r2SCAN+rVV10//rev-vdW-DF2 predicts that the surface reaction CH$_3$C(CH$_2$)CH$_2$(ads) + O(ads) → CH$_3$C(CH)CH$_2$(ads) + OH(ads) on Mo(110) (remark: not checked against measurements) has an energy of reaction with all species adsorbed separately of 0.76 eV. r²SCAN predicts that an O atom (bonded to 3 In; 3.28 Å from the defect) at an O vacancy (charge +2; the missing O was bonded to 3 In and 1 Ga; nearest metals In at 1.7 Å, Ga at 2.5 Å, In at 2.5 Å, In at 2.6 Å and Zn at 3.0 Å) in InGaZnO$_4$ (amorphous, low density, 5.53 g/cm³) (remark: such values missed their lab check; a learned potential made the glass; includes a lasting rearrangement of the glass; the sign means little, as η is near 1) has a NQCC C_Q for ¹⁷O of 4.92 MHz and an asymmetry parameter of the nuclear quadrupole interaction of 0.91. ωB97X-D3(BJ) predicts that gaseous CBrI (name: bromoiodomethylene) has a ZPE of 0.088 eV. HSE06 predicts that oxygen vacancy (V_O) in the vicinity of the Al$_2$O$_3$/GaN(0001) interface (Ga-face (0001) GaN/a-Al$_2$O$_3$ interface 1, site 3.6 Å into the Al$_2$O$_3$, bonded to 3 Al) (remark: one site in one model; a metastable level; a lower structure may be missing; this method missed its lab check) has a defect transition level (+2/+1) above E$_V$ of GaN of 2.71 eV, a (+2/+1) charge transition level below the CBM of GaN of 0.50 eV, a (+2/+1) charge transition level above the VBM of amorphous Al$_2$O$_3$ of 3.52 eV and a (+2/+1) charge transition level below the CBM of amorphous Al$_2$O$_3$ of 1.92 eV. ωB97M-V//ωB97X-D3(BJ) predicts that the gas-phase dissociation CuCp(OH) → Cu(OH) + Cp (remark: not checked against measurements; the double hybrid and the other functionals disagree) has a dissociation energy at 0 K of 2.06 eV. PBEsol on rescaled r2SCAN geometries gives C bound to the Ni vacancy in Ni$_2$Al$_3$ (P-3m1, #164) (C coordinated by 4 Al, vacancy formation energy included, C from CH$_4$ releasing H$_2$, removed Ni referenced to elemental Ni) (remark: not checked against measurements) a dissolution energy neglecting zero-point vibrations of 5.19 eV and a solution energy E$_{sol}$ with r²SCAN ZPE of 4.61 eV. r2SCAN on r2SCAN+rVV10 geometries predicts that an O atom (in C6H18HfN3OZn; bonded to Hf and Zn; accepting an H bond from O) of the adsorbed product of the step Zn-O-H* + Hf(NMe2)4 → Zn-O-Hf(NMe2)3* + HNMe2 (earlier: ZnMe2 binds at O-H and loses Me as CH4, then H2O replaces the grafted group's Me with OH, releasing CH4) on α-cristobalite SiO$_2$(101) with 4.9 Q³ silanols/nm² (areal coverage of 0.61 per square nanometer) (remark: the product may have lower forms) has a Bader effective charge of oxygen in the ground state of -1.22 e, a Bader atomic charge q(O) in the core-hole final state, hole charge counted of -0.74 e and a Bader electron gain ΔN of the adsorbate in response to core ionization (overestimates the transferred charge) of 0.13. r2SCAN+rVV10 gives the etch step (*N)2(*NH)GaCl → the surface without it + GaCl(g) (GaCl leaving; once the site has reacted with 1 HCl) on (10-10) face of GaN with no preadsorbed species (simulation cell of 0.99 nm²) a zero-point correction to the reaction energy (to the separated products) of -0.12 eV. HSE06 gives W_In-H complex near the a-Al$_2$O$_3$/a-In$_3$GaZn$_2$O$_8$ interface (within non-crystalline In$_3$GaZn$_2$O$_8$, 6.5 Å from interface no. 1) (remark: one site in one model; not checked against measurements) a H dissociation energy to interstitial H 5.3 Å into a-In$_3$GaZn$_2$O$_8$, E$_F$ at the VBM of a-In$_3$GaZn$_2$O$_8$ of -1.26 eV, a binding energy (positive if bound) relative to interstitial H 5.3 Å into the amorphous In$_3$GaZn$_2$O$_8$, Fermi level at mid-gap of amorphous In$_3$GaZn$_2$O$_8$ of -1.26 eV and a binding energy (positive if bound) relative to interstitial H 5.3 Å into the amorphous In$_3$GaZn$_2$O$_8$, Fermi level at the CBM of amorphous In$_3$GaZn$_2$O$_8$ of -0.95 eV. ωB97M-V//ωB97X-D3(BJ) predicts that gaseous IrHF2⁺ (cation of: difluorohydridoiridium) has a spin degeneracy of the electronic ground state of 4. PBE0-D3(BJ)//ωB97X-D3(BJ) gives gaseous BF(NH2)2 (name: diaminofluoroborane) (remark: not checked against measurements) an adiabatic IE of 9.42 eV. binary-encounter-Bethe (BEB) theory on Hartree-Fock orbitals with an ωB97M-V threshold gives gaseous CaCl2 (name: calcium dichloride) (remark: not checked against measurements) a total electron-impact ionization cross section at 100 eV of 9.43 Å², a total electron-impact ionization cross section at 200 eV of 7.00 Å², a total electron-impact ionization cross section at 500 eV of 3.90 Å² and a total electron-impact ionization cross section at 1000 eV of 2.31 Å². ωB97M-V/SMD//B3LYP-D4 predicts that Si-O bond breaking by H$_3$PO$_4$ (aqueous, SiO_xN_y cluster model Si(NH$_2$)(OH)$_2$-OSiH$_3$) (with 3 extra explicit water molecules and 1 M etchant, via an associative route) (remark: this method missed its lab check) has an electronic energy ΔE of the prereaction complex referenced to the free reactants of -75.7 kJ mol⁻¹, an electronic energy of intermediate 1 (adduct) referenced to the infinitely separated reactants of -119.6 kJ mol⁻¹, an electronic energy of TS2 (H transfer) relative to the separated reactants of -56.9 kJ mol⁻¹, an electronic energy ΔE of intermediate 2 (adduct) referenced to the free reactants of -65.6 kJ mol⁻¹, an E$_{elec}$(TS3, Si–O cleavage) − ΣE_elec(isolated reactants) of -49.0 kJ mol⁻¹ and an electronic energy change from the isolated reactants to the product complex of -55.7 kJ mol⁻¹. r2SCAN-D4//ωB97X-D3(BJ) gives the dissociative (e,2e) reaction of gas-phase InCl$_3$ leading to neutral InCl$_2$ and the Cl⁺ ion (remark: not checked against measurements) a thermodynamic energy threshold E$_{thr}$ at 0 K of 16.63 eV. r2SCAN molecular dynamics gives one impact of a neutral 6.8 eV Xe atom on bare Pt(111) surface (angle to normal: 45°, impact parameters: 1.61 Å and 0.84 Å (two top-layer Pt atoms), slab temperature: 0 K, depth origin: topmost host atom, positive downward) (remark: one trajectory, not a mean) a distance between the projectile and the closest atom at time 1.3 fs of 4.46 Å, a distance between the projectile and the closest atom at time 24 fs of 4.07 Å, a distance between the projectile and the closest atom at time 44.4 fs of 3.54 Å, a distance between the projectile and the closest atom at time 64.9 fs of 2.98 Å, a distance between the projectile and the closest atom at time 85.6 fs of 2.46 Å and a distance between the projectile and the closest atom at time 108.6 fs of 2.19 Å. LDA predicts that Pca2₁ Hf$_{0.5}$Zr$_{0.5}$O$_2$ with 6.25% Sc on cation sites, compensated by vacancies on 1.56% of O sites ((111)-oriented film at +1% biaxial strain, single Hf$_{15}$Zr$_{15}$Sc$_2$O$_{63}$ special quasirandom structure) (remark: not checked against measurements) has a lattice parameter a of 5.205 Å, a cell parameter b of 5.012 Å and a lattice constant c of 5.048 Å.